Computed values

r2SCAN+U predicts that rhombohedral manganese fluorosilicate [R-3, No. 148] has an E_f of -3.29 eV atom⁻¹. derived from G0W0 from HSE06 predicts that rhombohedral ordered ZnSe0.8S0.2 [R3m, No. 160] has a ΔEg (G₀W₀ − HSE06) of 0.54 eV.